Computed values

HfIrZn (Cmcm, no. 63), neutral Zn vacancy (V<sub>Zn</sub>)
functional: DFT (r2SCAN)
change in total supercell magnetisation on introducing a vacancy: 0.00 μB

RbKTa<sub>2</sub>Te<sub>2</sub>O<sub>12</sub> (C222<sub>1</sub>, no. 20), neutral O vacancy (V<sub>O</sub>)
functional: hybrid DFT (HSE06)
change in total supercell magnetisation on introducing a vacancy: 0.00 μB

Cs4Cd6S9 (P-1), neutral Cd vacancy
functional: DFT (r2SCAN)
change in total supercell magnetisation on introducing a vacancy: 0.00 μB

Pb<sub>3</sub>CuRu<sub>4</sub>O<sub>14</sub> (R-3m, no. 166), neutral O vacancy (V<sub>O</sub>)
functional: DFT (r2SCAN)
change in total supercell magnetisation on introducing a vacancy: 0.32 μB

CuBe<sub>2</sub>GaSe<sub>4</sub> (I-4, no. 82), neutral Ga vacancy (V<sub>Ga</sub>)
functional: DFT (r2SCAN)
change in total supercell magnetisation on introducing a vacancy: 2.43 μB

Pb3Ru3O10 (Imm2), neutral O vacancy
functional: DFT (r2SCAN)
change in total supercell magnetisation on introducing a vacancy: -0.84 μB

Hg<sub>4</sub>Ti<sub>6</sub>Ta<sub>4</sub>O<sub>25</sub> (P-1, no. 2), neutral O vacancy (V<sub>O</sub>)
functional: r2SCAN+U
change in total supercell magnetisation on introducing a vacancy: 0.00 μB

Sr10As2Se7 (P21/c), neutral Se vacancy
functional: DFT (r2SCAN)
change in total supercell magnetisation on introducing a vacancy: 0.00 μB